Q: What does DFT (PBE) give for the (100) surface of Cd2Sn3O8 [C2/m] (10.6 Å film)?
A: The IP is 6.35 eV.

Task: estimate the HSE06@PBE result for a (100)-oriented orthorhombic RbO surface [#71] (6.2 Å film).
Answer: IP 3.36 eV

Task: estimate the DFT (PBEsol) result for a slab model of the (100) surface of silicon dioxide (about 8 Å thick).
Answer: IP 8.62 eV

Q: What does HSE06@PBE give for a (0001)-oriented corundum-type gallia surface (6.7 Å film)?
A: The IP is 8.50 eV.